DFT results

crystal; space group; system; functional; theoretical band-gap energy [eV]; experiment
BaSiO3; P212121, no. 19; -; HSE06; 6.4; -
Sr3Al2O6; I4/mmm, no. 139; biaxially strained by +1.2% in the (100) plane; HSE06; 3.5; unstrained Sr3Al2O6 (Pa-3): band gap 6.3 eV
C2H5NO2; P1, no. 1; at 4 GPa; HSE06+D3(BJ); 6.8; -
CuCdGe2As4; I-4, no. 82; -; EV93; 0.0; -
SiCl4; I-43m, no. 217; at 2 GPa; GW (G₀W₀@HSE06); 9.2; -
CdCN2; R-3m, no. 166; -; ωB97X; 8.3; -
CaBi2TiO6; R3, no. 146; at 8 GPa; HSE06; 4.1; -
MgB2GeO6; R-3; at 8 GPa; r2SCAN; 5.5; -
MnLi2SiTe4; I-42m, no. 121; lattice fixed to that of MgLi2SiTe4; r²SCANh; 1.7; -
Mg5BeS3Se3; P3m1, no. 156; -; PBE0; 4.5; -
LaTiNi2Ge2; P-3m1, no. 164; biaxially strained by +1% in the (0001) plane; PBEsol; 0.0; -
AgCu2; Cmcm, no. 63; shear strain of +3% between the [100] and [010] directions; HSE06; 0.0; -
Li3AgLu4S8; P-3m1; -; r²SCANh; 2.5; -
LuAlTa2N4O2; Fmm2; -; LC-ωPBE; 5.1; -
Ba2Pb2As2O; I4/mmm, no. 139; lattice fixed to that of Ba2Ca2As2O; HSE06; 0.0; -
LuHfZr2N4; P2/m; -; HSE06; 0.0; -